DFT results

When the Au_{Pb} defect in rocksalt lead telluride (1 in 16) is calculated with DFT-LDA (remark: doubtful: it includes the strain energy of another functional's geometry), the substitutional energy is 1.56 eV.
We ran HISS on a (10-10) film of Nb2IrAl3 (about 9 Å thick (on the ordered crystal's own axes), with Co for the outermost Al) and found that its magnetic moment per atom is 0.21 μB per atom.
We ran HSE on CoSi4 [P3121] (remark: doubtful: the average over energy may be far from the value at the Fermi level itself, and can even change the other way) and found that its electronic DOS in a window of about ±0.4 eV centered on the Fermi energy is 0.178 states/eV per atom.
When a (10-10)-oriented surface of Zr3Rh2PdAl3 [P-62m] (18.5 Å film) is calculated with rev-vdW-DF2 (remark: doubtful: it includes the strain energy of another functional's geometry), the specific surface energy is 2.24 J/m^2.
We ran r²SCAN on a neutral K vacancy in KCaAs [P4/nmm] (24-atom cell) and found that its net μ_spin per cell is 1 Bohr magnetons and its maximum spin magnetic moment on a single atom is 0.234 Bohr magnetons.
We ran GGA-PBEsol on ZrScIr3In2 [Pm] and found that its electronic DOS in a window of about ±0.4 eV centered on the Fermi energy is 0.582 states/eV per atom and its mixing energy relative to Sc2Ir3In2 and Zr2Ir3In2 in the R3m structure is 3.119 meV atom⁻¹.
When the W_{La} defect in double perovskite MgLa2GeO6 (1 in 6) is calculated with SOGGA11-X, the computed ε(lowest unoccupied) − ε(highest occupied) is 4.971 eV, the net μ_spin per cell is 3 Bohr magnetons and the maximum spin magnetic moment on a single atom is 2.308 Bohr magnetons.
When a neutral Ag-on-Pd antisite in PdAg [P-6m2] (36-atom cell) is calculated with r2SCAN+SOC, the electronic DOS in a window of about ±0.4 eV centered on the Fermi energy is 0.436 states/eV per atom.